Computed values

Within r2SCAN+rVV10, a single aluminum atom on the (111) face of gold is found to have an energy change on exchange with a surface atom of -0.498 eV. Within r2SCAN+rVV10, a single ruthenium atom on the (100) face of silver is found to have an energy change on exchange with a surface atom of -0.723 eV. Within r2SCAN+rVV10, a single Al adatom on Cu(100) is found to have an energy change on exchange with a surface atom of -0.136 eV. Within r2SCAN+rVV10, a single Mo adatom on Ru(0001) covered by one pseudomorphic Cu layer (remark: the adatom is metastable, as it's lower once it enters or rearranges the surface; it's partly embedded in the top layer; the added element's arrangement is assumed) is found to have an energy change on exchange with a surface atom of -1.601 eV. a single Ru adatom on the W_0.75Ag_0.25 top layer of W(110) was studied in r2SCAN+rVV10 (remark: the added element's arrangement is assumed), where its energy change on exchange with a surface atom equals -0.916 eV. Within r2SCAN+rVV10, a single iridium atom on the (100) face of rhodium (remark: the program warned about an electronic state; functionals disagree on its spin) is found to have an energy change on exchange with a surface atom of -0.521 eV. Within r2SCAN+rVV10, a single Mo adatom on Mo(110) with a 3:1 Mo:Pd mixed surface layer (remark: the added element's arrangement is assumed) is found to have an energy change on exchange with a surface atom of -1.585 eV. a single Mo adatom on the Ta_0.75Pb_0.25 top layer of Ta(110) was studied in r2SCAN+rVV10 (remark: the adatom is metastable, as it's lower once it enters or rearranges the surface; the added element's arrangement is assumed), where its energy change on exchange with a surface atom equals -2.330 eV. Within RPBE, a single Ru adatom on the Co_0.75Pd_0.25 top layer of Co(0001) (remark: the added element's arrangement is assumed) is found to have an energy change on exchange with a surface atom of -0.037 eV. Within PBEsol, a single rhodium atom on the (110) face of iridium is found to have an energy change on exchange with a surface atom of 0.309 eV. Within r2SCAN+rVV10, a single Cu adatom on Al(110) (remark: the adatom is metastable, as it's lower once it enters or rearranges the surface) is found to have an energy change on exchange with a surface atom of -0.168 eV.